{"formula": "MnFe4SiB2", "sg": "I4/mcm", "xc": "r2SCAN", "reflectivity at 450 nm [%]": 50, "reflectivity at 550 nm [%]": 54, "reflectivity at 633 nm [%]": 56, "reflectivity at 650 nm [%]": 57}
{"formula": "tetragonal Ti10AuSb5", "sg": "I422", "xc": "r2SCAN", "reflectivity at 450 nm [%]": 39, "reflectivity at 550 nm [%]": 40, "reflectivity at 633 nm [%]": 48, "reflectivity at 650 nm [%]": 50}